Calculated properties

Formula & Case & Functional & Remark & Minimum C-W distance [Å] & Bader charge of the C solute [e] & Atomic volume of the C solute (Voronoi) [Å^3] \\
\hline
interstitial C in a bcc W Σ27 (1 $\bar{4}$ 1)/($\bar{1}$1 $\bar{4}$ 5) asymmetric GB with 35.4° misorientation & number 55 of 77 candidate sites, most stable first, ranked by a machine-learned force field, solute areal density 0.78 nm⁻² & r2SCAN meta-GGA & may depend on the cell's size & 2.03 & -1.63 & 10.4 \\